Calculated properties

formula & case & method & remark & electric quadrupole coupling constant C_Q of the O-17 nucleus [MHz] \\
\hline
InGaZnO$_{4}$ in a low-density amorphous state at 5.53 g/cm³ & O atom (bonded to 4 In; 2.91 Å from the defect) at an O vacancy (charge +2; the missing O was bonded to 2 In and 2 Zn; nearest metals In at 2.0 Å, Zn at 2.5 Å, In at 2.6 Å, Zn at 3.1 Å and Zn at 3.3 Å) & LAK on r2SCAN geometries & such values missed their lab check; a learned potential made the glass; includes a lasting rearrangement of the glass & 2.61 \\